DFT results

| Crystal | Space group | Case | Method | Remark | Result |
|---|---|---|---|---|---|
| A-lanthana | - | lead atom occupying a lanthanum lattice site | r2SCAN | - | shortest Pb–O separation, defect charge +1 2.19 angstrom; lead displacement from the lattice site in the +1 charge state 0.24 angstrom; shortest Pb–O separation, defect charge -1 2.41 angstrom; lead displacement from the lattice site in the -1 charge state 0.04 angstrom |
| α-quartz silica | P3221, trigonal | lead atom occupying a silicon lattice site | r2SCAN | - | shortest Pb–O separation, defect charge -2 2.19 angstrom; lead displacement from the lattice site in the -2 charge state 0.77 angstrom |
| WO3 (tungsten(VI) oxide) | P21/c, monoclinic | lead atom occupying a tungsten lattice site | HSE06 | this charge state isn't settled | shortest Pb–O separation, defect charge +2 2.00 angstrom; lead displacement from the lattice site in the +2 charge state 0.42 angstrom; shortest Pb–O separation, defect charge -2 2.04 angstrom; lead displacement from the lattice site in the -2 charge state 0.08 angstrom; shortest Pb–O separation, defect charge -3 2.03 angstrom; lead displacement from the lattice site in the -3 charge state 0.11 angstrom |
| HfO2 (hafnia) | Pca21, orthorhombic | lead atom occupying a hafnium lattice site | DD-RSH-CAM | this charge state isn't settled | shortest Pb–O separation, defect charge +2 2.05 angstrom; lead displacement from the lattice site in the +2 charge state 0.15 angstrom; shortest Pb–O separation, defect charge 0 2.06 angstrom; lead displacement from the lattice site in the 0 charge state 0.05 angstrom; shortest Pb–O separation, defect charge -2 2.23 angstrom; lead displacement from the lattice site in the -2 charge state 0.13 angstrom |